Formula  System  Method  Remark  ΔE relative to AcBbA BcCaB stacking [meV per unit cell]  van der Waals gap (distance between facing atomic planes) [angstrom]
a bilayer of α-In2Se3-type In2S3 (fourfold side down) on α-In2Se3-type In2S3 (fourfold side up) in AcBbA AbBcA stacking  at +4% biaxial strain, sites lettered from the bottom, anions in capitals  DFT-LDA  not checked against measurements  106.86  3.720